Computed values

| Formula | System | Functional | Remark | Result |
|---|---|---|---|---|
| adsorbate-free hexagonal-phase La2O3(0001) | ordered monolayer of the thiol C12H26S (R-SH → RS* + H*, R = dodecyl, H* on a surface anion), coverage 2.99 molecules nm⁻², 2 per surface cell | rev-vdW-DF2 | this kind of calculation missed its lab check; includes a rearrangement of the surface | monolayer thickness (from the uncoated surface's top atom to the molecules', not counting H) 10.1 Å |
| α-Al2O3 | nearest-neighbor C_{Al}–Zr_{Al} pair, charge -1, spin 1/2, about C1 symmetry, nucleus: Zr with 7 O at 1.91 to 2.82 Å and 1 C at 2.24 Å, part of the defect, 2.24 Å from the atom with the most spin | DD-PBE0 on HSE06 geometries | this charge is never the stable one; the isotropic part is numerically unsure by about 3 MHz; the isotropic part lacks core polarization | isotropic ⁹¹Zr hyperfine coupling a -20.1 MHz |
| MgO | Rh_{Mg}, charge +2, spin 1/2, about D4h symmetry, nucleus: O with 1 Rh at 1.99 Å and 5 Mg at 2.15 to 2.29 Å, 1.99 Å from the atom with the most spin, mean of 4 alike | r²SCAN on HSE06 geometries | - | quadrupole coupling eQVzz/h of ¹⁷O -5.11 MHz; net spin on the atom (in its Voronoi cell) 0.074 electrons |
| reaction Al(CH3)2Cl* → Al(CH3)2* + Cl* on Al-terminated θ-CuAl2(001) precovered with 8.2 Cl per nm² | simulation cell of 1.46 nm² in the surface plane | harmonic transition-state theory on RPBE//rev-vdW-DF2 | the surface itself rearranges; the layer rearranges into a higher form than its reference, and a lower one may exist; only an estimate, as no saddle converged; may be too fast, as any rise to the separated fragments isn't counted | log10 of the reaction probability per collision from the gas (300 °C, if the layer doesn't block it) -32.5 |
| short-circuited W(110)/Pca2_1-HfO2(001)/W(110) heterostructure | 8 cation planes thick, bcc W strained to fit the film, abrupt single-domain model, polarization counted from cubic fluorite, with 1/2 O added and 1/2 H added for each outermost cation at its top interface, polarized toward the top interface | TASK on r²SCAN+rVV10 geometries | the same calculation in HSE06 missed its lab check | electron barrier (interface that the polarization points away from) 2.27 eV; electron barrier (interface that the polarization points toward) 2.56 eV; hole barrier (interface that the polarization points away from) 3.57 eV; hole barrier (interface that the polarization points toward) 3.28 eV |
| ZrO2(-111) (monoclinic, hydroxylated, 4.5 bridging OH/nm²) | band of the antisymmetric Hf-O stretch of O bonded to Hf and Zr (mixed with the Zr-O stretch of O bonded to Hf and Zr; antisymmetric Zr-O stretch of O bonded to Hf and three Zr; 2 modes per cell) at the reacting site after the step O-H* + O-HfCl3* → (O)2HfCl2* + HCl (earlier: HfCl4 binds at O-H and loses Cl as HCl), lateral cell size 1.3 nm² | r²SCAN+rVV10 | the product may have lower forms; less sure, as it couples to atoms that were held | share of the named motion in the band 44 % |
| a-InZnO (In:Zn = 1:5) | Zn atom (bonded to 4 O; 3.94 Å from the defect) at an O vacancy holding one H (charge -1; as H on metal; the missing O was bonded to 2 In and 2 Zn; nearest metals Zn at 1.8 Å, Zn at 2.0 Å, In at 2.3 Å, In at 2.7 Å and Zn at 3.4 Å) | LAK on r²SCAN geometries | such values missed their lab check; a learned potential made the glass; it may ionize in a larger cell; metals trap two of the electrons, and in HSE06 such forms are almost never as stable as charge +1 | quadrupole coupling C_Q of ⁶⁷Zn -15.5 MHz |
| bare (10-10) face of AlN | surface Al atom (bonded to H and 3 N; 0.1 Å above the adsorbate-free surface's top heavy atom) beside reacted GeH4 (split into GeH3 (on N) and H (on Al)), adsorbate coverage of 1.08 per nm² | HSE06 ΔSCF on r²SCAN+rVV10 geometries | its lab check passed, but had no case like this; its calibration, in a metal, may not carry over; other products may be lower | core-level Al 2p3/2 binding energy (from the vacuum level of the adsorbate-free surface, calibrated to one measured line) 77.84 eV |
| reaction Ir(EtCp)(cod)* → Ir(cyclo[CCH2CH2CHCHCH2CH2CH])(EtCp)* + H* on Ir(111) precovered with 3.7 CO per nm² | 1.61 nm² cell, cod: 1,5-cyclooctadiene | RPBE//rev-vdW-DF2 | it binds differently on the clean surface | energy of the transition state less that on the clean surface, both relative to the gas 0.28 eV |
| amorphous phase of In-Ga-Zn-O with 3:1:1 cation stoichiometry | O atom (bonded to 3 In at 2.05 to 2.09 Å), quenched structure 5, no defects | HSE06 on r²SCAN geometries | such values missed their lab check; a learned potential made the glass | quadrupole coupling C_Q of ¹⁷O 5.21 MHz |
| (NH2 + H)/Si(100)-(2×1) (one pair per dimer, all NH2 on one side of the row) | C atom (in C5H2F6O2; bonded to 2 C and O) of reacted hexafluoroacetylacetone (enol) (inserted into a surface Si-Si bond), adsorbate coverage of 0.85 per nm² | r²SCAN+rVV10 | other products may be lower | shortest bond length C-C 1.34 Å; longest bond length C-C 1.51 Å; bond length C-O 1.35 Å; height above the adsorbate-free surface's top heavy atom 1.6 Å |
| aqueous scission of the silicon–nitrogen bond in Si(CH3)2(NH2)-NHSiH3 (a molecular model for SiCN) by H3PO4 in the presence of H3O⁺ | explicit solvation by 3 extra waters, 1 molar etchant in preassociated form, associative channel | ωB97M-V/C-PCM//B3LYP-D4 | this method missed its lab check; the vibrations don't confirm a saddle; ωB97M-V's Si-N barriers are far below those from measured etch rates | Gibbs energy barrier at 25 °C (largest rise from the reactants or any minimum reached first) 24.7 kJ/mol; log10 of the Eyring rate per bond in s⁻¹ (25 °C, 1 mol/L of preassociated etchant) 8.5 |
| Ta3N5 glass | reaction Ta-N + CH3OH → Ta-OCH3 + H-N of one molecule with one Ta-N bond, for cleavage of one 1.98 Å bond selected for a low transition-state energy, where the attacked Ta has 5 N neighbors and the departing N has 3 Ta neighbors, with angles of 95° and 159° to the bond at that N | PBE0-D3(BJ) on r²SCAN+rVV10 geometries | a learned potential made the glass; the attacked bond doesn't fully break | calculated gap of the cell at Γ (at the transition state) 2.95 eV; calculated gap of the cell at Γ (in the product) 2.96 eV |
| Ru(acac)2(CO)2* -> Ru(CH3C(O)CHC(CH2)O)(acac)(CO)2* + H* on Ru(0001), O precoverage 7.5 per nm² | 1.59 nm² cell, acac: acetylacetonate | RPBE//rev-vdW-DF2 | - | energy of the transition state less that on the clean surface, both relative to the gas 1.35 eV |
| amorphous phase of In-Ga-Zn-O with 1:1:2 cation stoichiometry | Zn atom (bonded to 4 O; 3.89 Å from the defect) at an O vacancy (charge 0; the missing O was bonded to 2 Ga and 1 Zn; nearest metals Ga at 1.5 Å, Ga at 1.7 Å, Zn at 2.0 Å, Zn at 3.5 Å and Ga at 3.6 Å) | HSE06 on r²SCAN geometries | such values missed their lab check; a learned potential made the glass | quadrupole coupling C_Q of ⁶⁷Zn -14.6 MHz |
| 4H-SiC with SiO2 films on its polar faces | C atom (bonded to 4 Si at 1.78 to 1.87 Å; 2.7 Å from the defect's centre; 1.6 Å into the 4H-SiC from the interface at the Si face (0001) of 4H-SiC) at interstitial H (charge -1; 0.6 Å into the amorphous SiO2 from the interface at the Si face (0001) of 4H-SiC) in a stack | PBEsol ΔSCF on HSE06 geometries | atoms' shifts narrowly missed their lab check; one small model of the interface; atoms move off their sites | initial-state part of the C 1s shift (relative to the mean line inside the 4H-SiC without the defect) -1.35 eV; final-state (screening) part of the C 1s shift (relative to the mean line inside the 4H-SiC without the defect) 0.16 eV |